Computed values

We ran r²SCAN on Zr<sub>2</sub>Cu<sub>3</sub>AuAl<sub>2</sub> in P3m1, No. 156 and found that its theoretical band gap is 0.0 eV.

We ran r²SCAN+rVV10 on KPb<sub>2</sub>NpBr<sub>8</sub> in P2/m, No. 10 and found that its size of the spin moment per neptunium atom with spin-orbit interaction included is 3.62 μ_B and its total spin magnetization with SOC is 3.88 μB per formula unit.

When CuSbAs<sub>2</sub> in I-42d, No. 122 is calculated with r²SCAN+rVV10, the Sb quadrupolar coupling magnitude is 7.22 MHz, the highest-frequency Sb NQR line is 2.16 MHz, the As-site V<sub>zz</sub> is -28.9 ×10²¹ V/m², the As quadrupolar asymmetry parameter η<sub>Q</sub> is 0.42, the As quadrupolar coupling magnitude is 217 MHz and the highest-frequency As NQR line is 112 MHz.

When LiBa<sub>3</sub>Ru<sub>2</sub>O<sub>9</sub> in Cmcm, No. 63 is calculated with r²SCAN, the band gap pressure coefficient is -3.8 meV/GPa, the theoretical hydrostatic deformation potential of the gap (dE_g/dlnV) is 0.35 eV, the theoretical direct band gap deformation potential ∂E<sub>g</sub>,dir/∂ln V is 0.35 eV, the d ln M/d ln V is 0.23 and the hydrostatic bulk modulus is 91.8 GPa.

We ran r²SCAN+U on Sr<sub>4</sub>Nb<sub>3</sub>MoO<sub>12</sub> in Im-3m, No. 229 and found that its Sr-site V<sub>zz</sub> is -0.42 ×10²¹ V/m², its Sr quadrupolar asymmetry parameter η<sub>Q</sub> is 0.00, its Sr quadrupolar coupling magnitude is 3.09 MHz, its highest-frequency Sr NQR line is 0.515 MHz, its Nb-site V<sub>zz</sub> is -4.10 ×10²¹ V/m² and its Nb quadrupolar asymmetry parameter η<sub>Q</sub> is 0.00.

We ran r²SCAN+U on UNpCl<sub>6</sub> in R-3, No. 148 and found that its electron effective mass for density of states calculations is 11 m_0, its effective density of states at the conduction band edge at room temperature is 9e+20 per cm³, its E(next same-spin CB) − E(lowest CB) is 0.07 eV, its ΔE from CBM to opposite-spin CBM is 0.81 eV, its effective mass of a hole (m*<sub>h</sub>) is 45 m_0 and its valence-band density-of-states effective mass is 24 m_0.

When Tl<sub>2</sub>BiGaO<sub>4</sub> in Pmn2<sub>1</sub>, No. 31 is calculated with HSE06, the theoretical band gap is 2.2 eV.

When NaCeP<sub>2</sub>S<sub>6</sub> in P-1, No. 2 is calculated with r²SCAN shifted to the HSE06 gap, the direct optical absorption onset E<sub>onset</sub> at 1 μm⁻¹ is 3.63 eV, the theoretical onset–gap separation (E<sub>onset</sub> − E<sub>gap</sub>) is 0.04 eV, the direct optical absorption onset E<sub>onset</sub> at 10 μm⁻¹ is 5.63 eV, the α<sub>dir</sub>(589 nm) is 0.00 per μm and the ideal solar cell efficiency for a 0.5 μm thick absorber with direct absorption only is 0.3 %.

We ran r²SCAN on MoCr<sub>3</sub>N in Pm-3m, No. 221 and found that its reflectance at a wavelength of 450 nm is 56 %, its reflectance at a wavelength of 550 nm is 58 %, its reflectance at a wavelength of 633 nm is 62 % and its reflectance at a wavelength of 650 nm is 62 %.

When LaMg6Ga2 in P4/mmm is calculated with r²SCAN, the theoretical band gap is 0.0 eV.

When AgTlAt<sub>2</sub> in I4/mcm, No. 140 is calculated with r²SCAN shifted to the HSE06 gap+SOC, the long-wavelength refractive index is 2.98, the high-frequency relative permittivity is 8.91, the real part of the complex refractive index at 589 nm is 3.52, the long-wavelength birefringence is 0.038, the birefringence (λ = 589 nm) is 0.112 and the direct optical absorption onset E<sub>onset</sub> at 1 μm⁻¹ is 1.18 eV.

We ran r²SCAN+U on Fr<sub>3</sub>NpCl<sub>6</sub> in C2/m, No. 12 and found that its E<sub>f</sub> is -2.3 eV per atom.

When LaNi4As3 in P4/mmm is calculated with r²SCAN, the g(E<sub>F</sub>) is 0.77 per eV per atom.

When recoil-free γ-ray resonance absorption by antimony-121 in BaSr<sub>2</sub>In<sub>2</sub>Sb<sub>4</sub> in C2/m, No. 12 is calculated with r²SCAN+rVV10, the site-averaged isomer shift δ<sub>IS</sub> (rel. to InSb) is 0.00 mm/s.

We ran r²SCAN+rVV10 on RbAuPuTe<sub>3</sub> in Cmcm, No. 63 and found that its centroid of the occupied Pu 5f PDOS (E<sub>F</sub> = 0) is -1.50 eV, its tellurium 5s occupation number per atom is 1.7, its centroid of the occupied Te 5s PDOS (E<sub>F</sub> = 0) is -10.85 eV, its tellurium 5p occupation number per atom is 4.4 and its centroid of the occupied Te 5p PDOS (E<sub>F</sub> = 0) is -2.26 eV.

When Tl<sub>2</sub>MnBr<sub>3</sub>F in Immm, No. 71 is calculated with r²SCAN+U+rVV10, the m<sub>e</sub>* is 0.39 m_0.

When Zr4Ru3Ir in Pmmm is calculated with r²SCAN, the zirconium 4d occupation number per atom is 2.9, the centroid of the occupied Zr 4d PDOS (E<sub>F</sub> = 0) is -3.27 eV, the ruthenium 4d occupation number per atom is 7.4, the centroid of the occupied Ru 4d PDOS (E<sub>F</sub> = 0) is -3.00 eV, the iridium 5d occupation number per atom is 7.9 and the centroid of the occupied Ir 5d PDOS (E<sub>F</sub> = 0) is -3.74 eV.

When LiPd<sub>2</sub>Tl in I4/mmm, No. 139 is calculated with r²SCAN (remark: metallic, and in good metals electrons carry most of the heat), the B/G ratio is 2.88, the longitudinal wave speed c<sub>L</sub> is 3.78 km/s, the transverse sound velocity is 1.84 km/s, the mean acoustic wave velocity is 2.07 km/s, the Debye temperature θ<sub>D</sub> is 244 K and the amorphous limit of the lattice thermal conductivity is 0.65 W/m·K.

We ran r²SCAN on V<sub>3</sub>W<sub>3</sub>B<sub>8</sub> in Pmm2, No. 25 (remark: metallic, and in good metals electrons carry most of the heat) and found that its B/G ratio is 1.39, its longitudinal wave speed c<sub>L</sub> is 7.79 km/s, its transverse sound velocity is 4.72 km/s, its mean acoustic wave velocity is 5.22 km/s, its Debye temperature θ<sub>D</sub> is 745 K and its amorphous limit of the lattice thermal conductivity is 2.2 W/m·K.

We ran r²SCAN+rVV10 on FrBiCdCl<sub>6</sub> in P312, No. 149 and found that its conduction-band effective mass parallel to the ab plane is 1.2 m_0 and its electron effective mass along [001] is 3.0 m_0.

When MAB phase Mn2AlB2 in Cmmm is calculated with r²SCAN, the L* (CIELAB colour) is 73, the CIELAB a* is 3, the b* value is 1 and the chroma (C*<sub>ab</sub>) is 3.

When CaPd<sub>2</sub>Au in R-3m, No. 166 is calculated with r²SCAN, the hyperbolic spectral bandwidth Δ(ħω) is 0.00 eV and the average interband ε₂ between 800 and 2500 nm is 34.

We ran r²SCAN on AgGa<sub>2</sub> in P-3m1, No. 164 and found that its interband imaginary permittivity ε″ at 0.5 eV is 88, its interband imaginary permittivity ε″ at 0.75 eV is 85, its interband imaginary permittivity ε″ at 1 eV is 54, its interband imaginary permittivity ε″ at 1.25 eV is 37, its interband imaginary permittivity ε″ at 1.5 eV is 33 and its interband imaginary permittivity ε″ at 2 eV is 23.

We ran r²SCAN+rVV10 on CsCeSnS<sub>4</sub> in P2<sub>1</sub>/m, No. 11 and found that its theoretical band gap is 1.0 eV.

When Sr<sub>2</sub>PtZnN in P2<sub>1</sub>/m, No. 11 is calculated with r²SCAN, the wavelength at the reflectance minimum is 740 nm and the reflectance R(λ<sub>dip</sub>) is 33 %.

We ran r²SCAN+U on NiTeO4 in P21/c and found that its band gap pressure coefficient is 20.5 meV/GPa, its theoretical hydrostatic deformation potential of the gap (dE_g/dlnV) is -3.25 eV, its theoretical direct band gap deformation potential ∂E<sub>g</sub>,dir/∂ln V is -3.13 eV, its d ln M/d ln V is 0.04 and its hydrostatic bulk modulus is 159 GPa.

We ran r²SCAN shifted to the HSE06 gap on SrMoON2 in Pmc21 and found that its long-wavelength refractive index is 2.90, its high-frequency relative permittivity is 8.40, its real part of the complex refractive index at 589 nm is 3.51, its long-wavelength birefringence is 0.778, its birefringence (λ = 589 nm) is 2.061 and its direct optical absorption onset E<sub>onset</sub> at 1 μm⁻¹ is 1.77 eV.

When CaMo<sub>6</sub>Se<sub>8</sub> in R-3, No. 148 is calculated with r²SCAN, the worst-axis resistivity scaling figure of merit ρ<sub>0</sub> × λ is 70.6 ×10⁻¹⁶ Ω m².

We ran r²SCAN on Ba<sub>3</sub>P<sub>6</sub>O<sub>6</sub>N<sub>8</sub> in P-3, No. 147 and found that its average Bader charge of Ba is 1.67 e, its average Bader charge of P is 3.69 e, its average Bader charge of O is -1.58 e and its average Bader charge of N is -2.21 e.

We ran r²SCAN+rVV10 on C<sub>10</sub>H<sub>13</sub>ClO<sub>2</sub> in P2<sub>1</sub>, No. 4 and found that its average volume of carbon atoms by Bader partitioning is 9.3 Å³, its average volume of hydrogen atoms by Bader partitioning is 6.4 Å³, its average volume of oxygen atoms by Bader partitioning is 13.9 Å³ and its average volume of chlorine atoms by Bader partitioning is 28.6 Å³.

When Sr2RhPtSn4 in Amm2 is calculated with r²SCAN, the shortest Rh–Sn bond length is 2.74 Å, the shortest Pt–Sn bond length is 2.78 Å, the shortest Sr–Rh bond length is 3.21 Å and the shortest Sr–Pt bond length is 3.23 Å.

We ran HSE06 on Rb<sub>2</sub>TcCl<sub>5</sub>F in I4mm, No. 107 and found that its theoretical band gap is 3.3 eV.